Simulation summary

Crystal & Symmetry & Method & Electron occupation of the 4p subshell per gallium atom & Normalized first moment of the occupied Ga 4p projected density of states about E$_F$ [eV] \\
\hline
TaRh6Ga5 & Cmmm & DFT-r2SCAN & 2.1 & -4.68 \\